| Formula | Symmetry | Case | Functional | Remark | Result |
|---|---|---|---|---|---|
| Fe₅S₆ | P3̄1c | - | PBEsol+DMFT | - | largest local d moment surviving at long times in the paramagnet 0.466 μ_B; maximum equal-time d-shell moment 1.715 μ_B; m*/m_band 1.566 |
| Fe₄PtNi | P6/mmm | +2% biaxial strain in the (0001) plane | PBEsol+DMFT | - | largest local d moment surviving at long times in the paramagnet 1.899 μ_B; maximum equal-time d-shell moment 2.426 μ_B |
| Na₂Nb₂Se₃S | P3m1 | - | PBEsol+DMFT | - | largest local d moment surviving at long times in the paramagnet 0.010 μ_B; maximum equal-time d-shell moment 1.688 μ_B |
| ScMn₃Pt₁₂ | P4/mmm | - | PBEsol+DMFT | - | largest local d moment surviving at long times in the paramagnet 3.918 μ_B; maximum equal-time d-shell moment 4.029 μ_B |
| RhCo₇ | Fm3̄m | +4.5% biaxial strain in the (001) plane, other dimensions held | PBEsol+DMFT | - | largest local d moment surviving at long times in the paramagnet 1.206 μ_B; maximum equal-time d-shell moment 1.756 μ_B; m*/m_band 2.896 |
| Ag2PdF3Br | Amm2 | - | PBEsol+DMFT | - | largest local d moment surviving at long times in the paramagnet 0.051 μ_B; maximum equal-time d-shell moment 0.810 μ_B |
| PbNiC₂O₆ | R3̄m | - | PBEsol+DMFT | - | largest local d moment surviving at long times in the paramagnet 1.860 μ_B; maximum equal-time d-shell moment 1.897 μ_B |
| Hf₂ZrNi₄Sb₄ | I4̄2m | - | PBEsol+DMFT | - | largest local d moment surviving at long times in the paramagnet 0.041 μ_B; maximum equal-time d-shell moment 0.979 μ_B |
| CrIr₂ | C2/m | - | PBEsol+DMFT | - | largest local d moment surviving at long times in the paramagnet 0.365 μ_B; maximum equal-time d-shell moment 2.070 μ_B; m*/m_band 1.205 |
| HfTiZn4Al6 | I-42m | - | PBEsol+DMFT | - | largest local d moment surviving at long times in the paramagnet 0.194 μ_B; maximum equal-time d-shell moment 1.696 μ_B; m*/m_band 1.064 |
| Mn4Ni5 | I4/m | - | PBEsol+DMFT | - | largest local d moment surviving at long times in the paramagnet 1.224 μ_B; maximum equal-time d-shell moment 2.328 μ_B; m*/m_band 2.238 |
| Pd₆SbTe₂ | I4mm | +1% biaxial strain in the (001) plane | PBEsol+DMFT | - | largest local d moment surviving at long times in the paramagnet 0.024 μ_B; maximum equal-time d-shell moment 0.722 μ_B; m*/m_band 1.039 |
| Hf₄Mn | Ibam | +1% biaxial strain in the (001) plane, other dimensions held | PBEsol+DMFT | - | largest local d moment surviving at long times in the paramagnet 0.619 μ_B; maximum equal-time d-shell moment 2.059 μ_B; m*/m_band 1.233 |
| Mn₂FeIr₂CoGa₂ | P4̄m2 | - | PBEsol+DMFT | - | largest local d moment surviving at long times in the paramagnet 3.269 μ_B; maximum equal-time d-shell moment 3.492 μ_B |
| Pt₁₀FeNi | P2/m | - | PBEsol+DMFT | not the ground state | largest local d moment surviving at long times in the paramagnet 2.920 μ_B; maximum equal-time d-shell moment 3.046 μ_B |
| MgNiN | P4/mmm | - | PBEsol+DMFT | - | largest local d moment surviving at long times in the paramagnet 0.234 μ_B; maximum equal-time d-shell moment 1.038 μ_B; m*/m_band 1.672 |
| MnAu₂In | Pmmm | - | PBEsol+DMFT | - | largest local d moment surviving at long times in the paramagnet 3.721 μ_B; maximum equal-time d-shell moment 3.817 μ_B |
| FeCo₃Pd | P1̄ | P-1 order with 75% unlike pairs | PBEsol+DMFT | - | largest local d moment surviving at long times in the paramagnet 2.270 μ_B; maximum equal-time d-shell moment 2.617 μ_B |
| MnSi₆ | Cmcm | - | PBEsol+DMFT | - | largest local d moment surviving at long times in the paramagnet 0.177 μ_B; maximum equal-time d-shell moment 1.823 μ_B; m*/m_band 1.118 |
| InGa₂TiP₄ | P4̄2m | on the lattice of InGa2AlP4 | PBEsol+DMFT | - | largest local d moment surviving at long times in the paramagnet 0.682 μ_B; maximum equal-time d-shell moment 1.631 μ_B; m*/m_band 1.675 |
| Na₆CrFeSi₂C₂O₁₄ | Pm | +1.5% shear strain between [010] and [100] | PBEsol+DMFT | not the ground state | largest local d moment surviving at long times in the paramagnet 4.752 μ_B; maximum equal-time d-shell moment 4.775 μ_B |
| Mn₂RuPd₆ | Fmmm | - | PBEsol+DMFT | - | largest local d moment surviving at long times in the paramagnet 3.790 μ_B; maximum equal-time d-shell moment 3.917 μ_B |
| Ti4MoCu3 | P4/mmm | - | PBEsol+DMFT | - | largest local d moment surviving at long times in the paramagnet 0.614 μ_B; maximum equal-time d-shell moment 1.749 μ_B; m*/m_band 1.443 |
| FeS₂I | C2/m | +1.5% biaxial strain in the (001) plane | PBEsol+DMFT | - | largest local d moment surviving at long times in the paramagnet 0.598 μ_B; maximum equal-time d-shell moment 1.675 μ_B; m*/m_band 1.589 |
| Y₂IrPd₃ | R3̄m | - | PBEsol+DMFT | - | largest local d moment surviving at long times in the paramagnet 0.025 μ_B; maximum equal-time d-shell moment 0.756 μ_B; m*/m_band 1.021 |
| VRh₈ | I4/mmm | - | PBEsol+DMFT | - | largest local d moment surviving at long times in the paramagnet 0.112 μ_B; maximum equal-time d-shell moment 1.832 μ_B; m*/m_band 1.204 |
| NiTa₂Cl₁₂ | P1̄ | -1.2% uniaxial strain along [100] | PBEsol+DMFT | - | largest local d moment surviving at long times in the paramagnet 1.866 μ_B; maximum equal-time d-shell moment 1.905 μ_B |
| TaCrNi₆ | Pmm2 | - | PBEsol+DMFT | - | largest local d moment surviving at long times in the paramagnet 1.779 μ_B; maximum equal-time d-shell moment 2.679 μ_B; m*/m_band 2.176 |
| Mo₂VSe₂Te₄ | P3m1 | +1% biaxial strain in the (0001) plane | PBEsol+DMFT | - | largest local d moment surviving at long times in the paramagnet 0.761 μ_B; maximum equal-time d-shell moment 1.927 μ_B; m*/m_band 1.635 |
| hcp ruthenium | - | - | PBEsol+DMFT | - | largest local d moment surviving at long times in the paramagnet 0.057 μ_B; maximum equal-time d-shell moment 1.585 μ_B; m*/m_band 1.179 |
| ScNb₄Fe₅ | P4/mmm | +1.2% uniaxial strain along [100] | PBEsol+DMFT | - | largest local d moment surviving at long times in the paramagnet 0.976 μ_B; maximum equal-time d-shell moment 1.913 μ_B; m*/m_band 2.079 |
| Mn₂Pt₂Ni₃ | Cmmm | - | PBEsol+DMFT | - | largest local d moment surviving at long times in the paramagnet 3.751 μ_B; maximum equal-time d-shell moment 3.878 μ_B |